HSE06 gives NiMnSb2O8 (Cmmm) a maximum site-projected spin moment of 2.979 Bohr magnetons.
r2SCAN50 gives SrCaLa2CoTe2O12 (R3) a maximum site-projected spin moment of 2.816 Bohr magnetons.
vdW-DF-cx predicts that Rb2MnFeC6N6 (Fm-3m) has a maximum site-projected spin moment of 4.406 Bohr magnetons.
r2SCAN predicts that CdMnGe (P4/nmm) (fixed CdMnSi cell) (remark: doubtful) has a maximum site-projected spin moment of 3.120 Bohr magnetons.